First-principles data

With r2SCAN+rVV10, we obtain for AgSe5 (Cc) a formation energy of 0.09 eV per atom.
With DFT-r2SCAN, we obtain for tetragonal Ca5PdZn4 intermetallic (No. 123) a volume-normalised absorption cross-section of a small spherical particle in water over 400–700 nm of 36 μm²/μm³ and a volume-normalised absorption cross-section of a small spherical particle in water over 700–1350 nm of 4.0 μm²/μm³.
Calculations on trigonal EuMg2Bi2 intermetallic (No. 164) with r2SCAN+rVV10 yield an electron effective mass m* of 0.31 m₀.
Calculations on trigonal RbKSeS (No. 156) with r2SCAN+rVV10 shifted to the HSE06 gap yield a static index of refraction (electronic only) of 1.85, an electronic dielectric constant of 3.41, an index of refraction at 589 nm of 1.91, a long-wavelength birefringence of 0.301, a birefringence at 589 nm of 0.343 and a direct absorption edge (α = 1 μm⁻¹) of 2.61 eV.